Simulation summary

* RuIr2Co (P4/mmm), (110) surface, 5.7 Å film: DFT-PBEsol average nearest-neighbour interatomic distance 2.533 Å, separation of the film's two opposite outermost atomic planes 3.659 Å, smallest interatomic separation 2.505 Å
* orthorhombic BaSr3Ir2O8 (#38): DFT-r2SCAN mean bond length at the Sr site for 9-fold coordination 2.715 Å
* Si7C4Ge3 (P1), neutral Li interstitial, 28-atom cell, from the pure elements: vdW-DF-cx (remark: doubtful: it includes the strain energy of another functional's geometry) E_form 1.1 eV
* Cs2CaI4 (I4/mmm), (100) surface, 12.1 Å film: DFT-PBEsol calculated lowest direct bandgap 3.929 eV
* trigonal Mo2CrRuN4 (#164): MACE-MPA-0 (machine-learned potential) (remark: doubtful: the cell is unstable against strain in DFT) bulk modulus K 334 GPa
* tetragonal SrCoRuGe2 (#119), Ir-for-Co substitution, 1 out of 5: GAM substitution energy E_sub -1.1 eV
* Sc5Sb4S (I4/mmm), (100) surface, 8.1 Å film: HSE03 (remark: doubtful: it includes the strain energy of another functional's geometry) surface energy per unit area 1.0 J/m^2
* orthorhombic Si15C (#35), neutral missing Si atom (site 5 of 7), 32-atom simulation cell: GFN1-xTB (tight binding) (remark: doubtful: a label or description may not fit the structure that was computed) calculated energy separation between the highest filled and lowest empty states 0.000 eV
* rhombohedral Au3TaSe3S (#160): DFT-PBEsol polycrystalline P-wave velocity 2.760 km/s, polycrystalline transverse sound velocity 1.516 km/s, elastic Debye temperature θD 168.7 K
* tetragonal ordered CoGe0.2Si0.8(110) surface (#83), film thickness 13.6 Å: r²SCAN+rVV10 work function Φ 4.7 eV
* hexagonal SrIr6SiAs3 (#187), neutral missing As atom, pure-element reservoirs, 33-atom supercell: r²SCAN+SOC (remark: doubtful: it includes the strain energy of another functional's geometry) E_form 2.2 eV
* rhombohedral Ru3Sn2S2 (#166), neutral missing Sn atom (6-fold site), 28-atom simulation cell: r²SCAN+SOC D(E) averaged from about 0.4 eV below to about 0.4 eV above EF 0.955 states/eV per atom